DFT results

Formula; Space group; Case; Functional; Calculated widest gap near the Fermi level [eV]; Calculated gap between filled and empty levels [eV]
Cs2CaF4; I4/mmm; barium substituting for cesium, 1 in 10; DFT (PBEsol); 5.963; 0.000